DFT results

According to r²SCAN+rVV10, a 3-layer stack of H-MoTe2 in AbA BcB CbC stacking (sites lettered from the bottom, anions in capitals) (remark: not checked against measurements) has an absolute Γ-point VBM position (referenced to the vacuum above) of -5.021 eV, a projected weight of the highest-energy valence band state on layer 1 from the bottom of 14 %, a projected weight of the highest-energy valence band state on layer 2 from the bottom of 60 %, a projected weight of the highest-energy valence band state on layer 3 from the bottom of 26 %, a CB edge position (0.60 of the way from the zone centre to K) vs. top vacuum level of -3.963 eV and a layer-resolved CBM weight (layer 1, numbered bottom to top) of 29 %.

According to r²SCAN+rVV10, an isolated Rh adatom on clean Ta-terminated θ-TaN(0001) (remark: this method missed its lab check on metal adatoms; the program warned about an electronic state; the slab's magnetism may be an artefact) has an adatom binding energy relative to the free atom (negative = bound) of -6.751 eV.

According to B2GP-PLYP-D3(BJ)//ωB97X-D3(BJ), the dissociation of an isolated NiPr molecule into (CH3)2CN and H⁻ upon capture of a free electron (parent molecule: isopropylnitrene) (remark: not checked against measurements) has a thermochemical reaction threshold ΔE(0 K) of 0.61 eV.

At the B2GP-PLYP-D3(BJ)//ωB97X-D3(BJ) level, the gas-phase dissociation InMe2(hfac) → InMe(hfac) + CH3 (hfac: hexafluoroacetylacetonato) (remark: not checked against measurements) shows a bond cleavage energy at 0 K of 2.76 eV.

At the LC-ωPBE-D3(BJ)/SMD//B3LYP-D4 level, H3PO4-mediated Si–N bond cleavage in the Si(NHSiH3)2(NH2)-NHSiH3 cluster model of SiN_x in water (3 additional explicit water molecules, 1 M etchant, associative mechanism) (remark: this method missed its lab check) shows a free energy of the product complex with respect to the isolated reactants at 25 °C of -62.0 kJ/mol.

At the harmonic transition-state theory on optB88-vdW//rev-vdW-DF2 level, the reaction CHCHCHCHC* → CCHCHCHC* + H* on Ru(0001) (remark: the same calculation in rev-vdW-DF2 missed its lab check on barriers) shows a lg(k_fwd/s⁻¹) at 200 °C of 12.2, a lg(k_fwd/s⁻¹) at 300 °C of 12.4, a lg(k_fwd/s⁻¹) at 400 °C of 12.5 and a log10 of the reverse rate coefficient in s⁻¹ per surface site at 300 °C, for unit coverages of the reacting species of 8.1.

At the RPBE//r²SCAN+rVV10 level, the reaction OH(surface) + HF(g) → F(surface) + H2O(g) on GaN(0001), with OH on three in four of the top Ga atoms and H2O on the rest, after replacing 8.6 OH per nm² by F (1.05 nm² cell) (remark: not checked against measurements; the polar slab has an unscreened field; the starting surface has a lower form) shows a coverage-averaged reaction energy, 0 → this coverage of -0.30 eV and an interval-averaged reaction energy (coverage from 5.7/nm² to the current coverage) of -0.18 eV.

At the r²SCAN on HSE06 geometries level, a vacancy of Zr in monoclinic ZrO2 (P21/c) (charge -1, spin 1/2, about C1 symmetry, nucleus: Zr with 7 O at 1.92 to 2.75 Å, 2.75 Å from the atom with the most spin) (remark: the state is in doubt; the isotropic part lacks core polarization; in a test radical the isotropic part was over 25% off the all-electron value) shows a b(⁹¹Zr) (axial hf coupling, A∥ = a + 2b) of 0.14 MHz.

At the DFT (r2SCAN) level, an O atom (bonded to 1 In and 3 Ga; 3.50 Å from the defect) at interstitial H (charge -1; as a hydroxyl; nearest metals Ga at 2.4 Å, In at 2.6 Å, In at 2.6 Å, Ga at 2.8 Å and In at 2.9 Å) in amorphous In-Ga mixed oxide with a molar In-to-Ga ratio of 2:1 (remark: not checked against measurements; a learned potential made the glass; metals trap two of the electrons, and in HSE06 such forms are almost never as stable as charge +1; without the cell's charged background, about 0.2 eV higher per unit of positive charge; with the core hole its sign may differ) shows an initial-state O 1s core-level binding energy shift relative to the O average in the defect-free film of 0.32 eV and an initial-state ΔBE(O 1s) vs. the same atom without the defect of -0.15 eV.

At the transition-state theory on HSE06-D3(BJ)//r²SCAN+rVV10 level, the reaction O-H* + Zr(NMe2)4 → O-Zr(NMe2)3* + HNMe2 (with further changes of bonds; Zr(NMe2)4 = tetrakis(dimethylamido)zirconium) on amorphous SiO2 with 4.1 OH per nm² (1.45 nm² cell, gas at 10 Pa) (remark: not checked against measurements; an upper limit; one patch of a glass that a learned potential made; other bonds change too; the slab has a lower form) shows a kB T² d ln k_des/dT for the gaseous product at 250 °C of 1.06 eV and a log10[k_des(product) (s⁻¹)] at 250 °C of 7.2.

According to r²SCAN+rVV10//rev-vdW-DF2, the (110) facet of RuAl, Al/Ru-terminated, with adsorbed Al atoms (slab area 1.01 × 10⁻¹⁴ cm² per cell) (remark: not checked against measurements; at best metastable in rev-vdW-DF2; the slab's lower magnetic state isn't used) has a ΔEf per adsorbate at 13.8 nm^-2 vs. Al(s), mean of -0.77 eV.

At the DFT (r2SCAN) level, an O atom (bonded to 1 In and 2 Ga; 3.13 Å from the defect) at an O vacancy holding one H (charge +1; as H on metal; the missing O was bonded to 1 In and 2 Ga; nearest metals Zn at 2.0 Å, In at 2.3 Å, Ga at 2.7 Å, Ga at 3.1 Å and Ga at 3.4 Å) in amorphous In-Ga-Zn oxide (In:Ga:Zn = 1:4:1) (remark: such values missed their lab check; a learned potential made the glass; includes a lasting rearrangement of the glass) shows a ¹⁷O quadrupolar coupling constant C_Q of 3.78 MHz and a η (EFG) of 0.72.

At the transition-state theory on HSE06-D3(BJ)//r²SCAN+rVV10 level, the reaction C (second layer) + Si (top layer) → C (top layer) + Si (second layer) (direct exchange between the top two layers; the two bonded atoms swap places directly, with no adatom or vacancy to help) on Cl-terminated Si(001)-(2×1) under −3.0% in-plane strain (slab model with a 2.22 nm² lateral cell) (remark: not checked against measurements) shows a log10 of the rate constant in s⁻¹ at 400 °C of -15.2, a log10 of the rate constant in s⁻¹ at 600 °C of -8.6, a log10 of the rate constant in s⁻¹ at 800 °C of -4.4 and a log10 of the rate constant in s⁻¹ at 1000 °C of -1.6.

According to scalar-relativistic LDA, a free pair of neutral indium and hafnium atoms (pair energy minus the sum of the isolated-atom energies, lowest state found) (remark: not checked against measurements) has an interatomic potential energy U(r) at r = 0.9 Å of 414.0 eV and an interatomic potential energy U(r) at r = 1 Å of 258.6 eV.

According to RPBE//r²SCAN+rVV10, the reaction Zr(NMe2)4 → Zr(NMe2)3* + NMe2* (Zr(NMe2)4 = tetrakis(dimethylamido)zirconium) on bare Mo(110) (1.12 nm² cell) (remark: not checked against measurements) has a ΔE_rxn (separated reactants → adsorbed products) of -0.28 eV.

According to DFT (r2SCAN), wurtzite AlN doped with 8.33% Yb on the cation sites (stress-free, Al44Yb4N48 SQS supercell, one configuration) (remark: the same calculation in r2SCAN+rVV10 missed its lab check) has a high-frequency dielectric constant perpendicular to the c axis of 4.40 and an ion-clamped dielectric constant parallel to c of 4.58.

According to hybrid DFT (HSE06), a vacancy of O next to interstitial H in HfSiO4 (I41/amd) (charge 0, spin 1/2, about Cs symmetry, nucleus: Si with 4 O at 1.62 Å, 7.27 Å from the atom with the most spin) (remark: this charge is never the stable one) has a N↑ − N↓ in the atom's Voronoi cell of 0.003 electrons, an integrated s spin density inside the atomic PAW sphere of 0.002 electrons and a p-orbital spin population in the atom's PAW sphere of 0.002 electrons.

According to HSE06-D3(BJ)//r²SCAN+rVV10, the reaction Si2H6(g) → SiH3* + SiH3* (dissociative adsorption; SiH3 goes to the Si atom and SiH3 to the Ga atom) at the two atoms of one dimer (bare Si and bare Ga) on 2×1-reconstructed Si(001), otherwise H-terminated (slab model with a 2.36 nm² lateral cell) (remark: r2SCAN+rVV10 missed its lab check on barriers; its electronic state is in doubt) has a reverse activation energy of 1.24 eV.

At the RPBE//r²SCAN+rVV10 level, HCOOH adsorbed on clean Cu(111) (0.88 nm² of surface per supercell) (remark: not checked against measurements) shows an E_ads of the molecule (negative = bound) of 0.14 eV.

At the B3LYP-D4/C-PCM with 12 explicit outer waters level, aqueous [Fe(NO3)2(H2O)4]⁺ (octahedral, sextet, ligand bound by 2 O; ligand, in any protonation state: nitrate) shows an average Fe–O(ligand) bond length of 2.066 Å, a mean Fe–O(H2O) bond length of 2.021 Å, a hydrogen-bond number NHB (donor: solute, acceptor: outer waters) of 7 and a no. of H-bonds accepted from outer H₂O of 4.

At the DFT (r2SCAN) level, an O atom (bonded to 2 In and 1 Zn; to 2 In and 2 Zn without the defect; 1.46 Å from the defect) at interstitial H (charge -1; as a hydroxyl; nearest metals Zn at 2.3 Å, Zn at 2.4 Å, In at 2.5 Å, In at 2.7 Å and In at 3.3 Å) in amorphous In-Ga-Zn oxide (In:Ga:Zn = 2:1:2) (remark: such values missed their lab check; a learned potential made the glass; metals trap two of the electrons, and in HSE06 such forms are almost never as stable as charge +1; includes a lasting rearrangement of the glass) shows a ¹⁷O quadrupolar coupling constant C_Q of 3.24 MHz and a η (EFG) of 0.80.

At the r²SCAN+rVV10 level, a shorted ferroelectric capacitor with P4mm KNbO3(001) meeting the terminal Ru plane of RuAl(001) at both interfaces (thickness 17 cation planes, terminated by NbO2, RuAl in the CsCl structure strained to match the ferroelectric, abrupt junctions, single-domain state) (remark: not checked against measurements; the electrode is strained by up to 5.8%; sensitive to the k-mesh; carriers spilled into the film in r2SCAN+rVV10, so barriers and fields reflect a pinned band edge, not the interface) shows an electric flux density D at mid-thickness of the film of 25.9 μC/cm².

According to DFT (r2SCAN), chlorine incorporated on the oxygen sublattice in monoclinic gallia (charge +1, on the O site with 3 Ga at 1.84 to 1.94 Å, atom: O with 4 Ga at 1.89 to 2.06 Å, 2.9 Å from the defect) has a ground-state Bader charge of O of -1.30 e and a shift in the QTAIM atomic charge of O from its value in the defect-free crystal of 0.01 e.

At the RPBE ΔSCF on r²SCAN+rVV10 geometries level, a Ti atom (bonded to 3 O and 5 C) of gaseous (cyclopentadienyl)trimethoxotitanium (TiCp(OMe)3) (isolated-molecule calculation) (remark: its calibration, in a metal, may not carry over; less sure for a transition metal in a compound) shows a Ti 2p3/2 BE (vs. E_vac, one-point calibration to experiment) of 461.90 eV.